According to transition-state theory on rev-vdW-DF2//r2SCAN+rVV10 (no better than guessing on published processes), the initial uptake of bis(ethylbenzene)molybdenum after the inhibitor butanal (100 Pa; a full layer wherever it stays) on bare TiN(100) against amorphous Al2O3 terminated by 7.2 OH per nm² (gas-phase precursor at a pressure of 10 Pa) (remark: this method missed its lab check on sticking probabilities; first steps on ideal surfaces, not a film's selectivity; one patch of a glass that a learned potential made; the slab has a lower form; this approach missed its lab check on selectivity; uptake on Al2O3 is rough; uptake on TiN(100) is rough) has a log₁₀ of the uptake selectivity ratio, TiN(100) over Al2O3, at 150 °C of -44.6.